BaMgIn11 (C2/m) | r2SCAN | nearest neighbours (In–In): 3.03 Å | nearest neighbours (Mg–In): 3.03 Å | nearest neighbours (Ba–In): 3.85 Å
AlN3Sr3 (P63/m, no. 176) | r2SCAN | nearest neighbours (Al–N): 1.85 Å | nearest neighbours (Sr–N): 2.54 Å
Fe10Si2Zr (Immm, no. 71) | r2SCAN | nearest neighbours (Fe–Fe): 2.35 Å | nearest neighbours (Fe–Si): 2.39 Å | nearest neighbours (Zr–Fe): 2.90 Å
BaInTaO5 (C2/c) | r2SCAN | nearest neighbours (Ta–O): 1.98 Å | nearest neighbours (In–O): 2.04 Å | nearest neighbours (Ba–O): 2.70 Å